Formula & Symmetry & Theory & Calculated band gap [eV] & experiment \\
\hline
F2Mg & Fd-3m & HISS & 9.64 & F2Mg (P42/mnm): optical gap = 11.8 eV (single crystal) \\